Computed values

compound & space group & case & functional & calculated bandgap [eV] \\
\hline
AlGaP2Te4Se4 & P1 & -0.5% uniaxial strain along [100] & HISS & 1.7 \\
MgTe2O5 & C2/c & - & r2SCAN & 3.3 \\